DFT results

[r2SCAN] Mg2IrCuO6 (R3), Ni dopant on a Cu site, 1 of 4 replaced (remark: doubtful: the cells may be in different spin or electronic states, so their differences needn't come from the stated change): unit cell dimension a = 5.086 Å, cell length c = 13.62 Å, average distance from the impurity site to the 6 nearest atoms = 2.030 Å, relative change in volume per atom = 0.248 %
[r2SCAN] Rh5Sn3 (Cmmm), Pt substituting for Rh (next to 6 Rh and 6 Sn), 1 in 20: unit cell dimension a = 7.361 Å, cell length b = 8.410 Å, cell length c = 4.143 Å, average distance from the impurity site to the 12 nearest atoms = 2.863 Å, relative change in volume per atom = 0.380 %
[r2SCAN] Zr2TiSn (P4/mmm): unit cell dimension a = 4.324 Å, cell length c = 4.458 Å
[r2SCAN] Y6Sc6ON11 (C2), middle impurity pair: unit cell dimension a = 10.55 Å, cell length b = 14.06 Å, cell length c = 9.422 Å, shortest O–O distance = 4.549 Å